## rhombohedral HgMg3S3Se in R3m
DFT (PBEsol) results
ΔEf: -1.1 eV/atom

## orthorhombic Ca3In2Sn in Cmmm
rev-vdW-DF2 results
ΔEf: -0.6 eV/atom

## SrAuCuSi2 in I-4m2
PET-OMAD-S (machine-learned potential) results
ΔEf: -0.5 eV/atom

## cubic InNiRuZr in F-43m
DFT (r2SCAN) results
ΔEf: -0.4 eV/atom